DFT results

formula, symmetry, functional, average DOS within approximately ±0.4 eV of the Fermi level [states/eV per atom]
Ti2Nb2C3, P-1, PBEsol, 0.391